compound	symmetry	system	functional	result
rubidium	Fddd	-	MS2	density of states within about 0.2 eV of the Fermi level 0.900 states/eV per atom; mean Fermi velocity 6.388 10⁵ m/s
indium nitride	P-6m2	-	r2SCAN+SOC	density of states within about 0.2 eV of the Fermi level 0.104 states/eV per atom
Cr2Mn3Al	P4/mmm	+3% biaxial strain parallel to (001)	MS-B86bl	density of states within about 0.2 eV of the Fermi level 0.421 states/eV per atom; energy relative to the unstrained cell 24.61 meV/atom; mean in-plane stress, positive in tension 11.65 GPa
TaTiGe2Si2	Amm2	-	mBEEF	density of states within about 0.2 eV of the Fermi level 0.485 states/eV per atom
RbRaF6	Pm-3	uniaxial strain ε = -1% along [001]	PBEsol	density of states within about 0.2 eV of the Fermi level 1.370 states/eV per atom; energy relative to the unstrained cell 0.134 meV/atom; uniaxial stress, positive in tension -0.315 GPa
Cr2Fe	P-3m1	at 2.5 GPa	LDA	density of states within about 0.2 eV of the Fermi level 1.592 states/eV per atom; spin polarisation near the Fermi level 61.55 %; largest spin moment on one atom 1.259 μB
LiGaTe2	R-3m	-	LDA	density of states within about 0.2 eV of the Fermi level 0.392 states/eV per atom; mean Fermi velocity 4.707 10⁵ m/s
Ag2Sb	Fm-3m	same cell size and shape as Rh2Sb	PBEsol	density of states within about 0.2 eV of the Fermi level 0.291 states/eV per atom; mean Fermi velocity 11.56 10⁵ m/s
Ti3Cu	Pm-3n	on the lattice of Ti3Au	HSE06	density of states within about 0.2 eV of the Fermi level 0.761 states/eV per atom
CaRhN	P4/mmm	-	PBEsol	density of states within about 0.2 eV of the Fermi level 0.456 states/eV per atom; mean Fermi velocity 6.357 10⁵ m/s; Drude plasma energy (mean over directions) 5.831 eV; Drude plasma energy (in the basal plane) 2.781 eV; Drude plasma energy (along c) 9.303 eV; resistivity times mean free path, ρλ (mean over directions) 10.29 10⁻¹⁶ Ω m²
HfAl5	Cmmm	-1% uniaxial strain along [001]	vdW-DF-cx	density of states within about 0.2 eV of the Fermi level 0.518 states/eV per atom; energy relative to the unstrained cell 0.652 meV/atom; uniaxial stress, positive in tension -1.389 GPa
TaNi	P4/mmm	-	LDA	density of states within about 0.2 eV of the Fermi level 0.894 states/eV per atom; mean Fermi velocity 4.674 10⁵ m/s; shear modulus (Hill average) 61.57 GPa; Young's modulus (Hill average) 170.2 GPa; elastic constant C11 358.9 GPa; elastic constant C12 166.6 GPa